Simulation summary

| Compound | Space group | Case | Theory | Remark | WF [eV] |
|---|---|---|---|---|---|
| RuCoNi | C2/m | (100) surface, 5.2 Å film | HISS | doubtful | 3.75 |